DFT results

Calculations on aqueous [Ge(C2H3O2)(OH)5]²⁻ (octahedral, singlet, ligand bound by 1 carboxyl O; ligand, in any protonation state: acetate) with ωB97M-V/SMD//B3LYP-D4 with no outer waters yield a Ge–O(carboxy) WBI of 0.30, a smallest Wiberg bond order among the Ge–OH bonds of 0.58 and a largest Ge–O(hydroxo) Wiberg bond index of 0.59.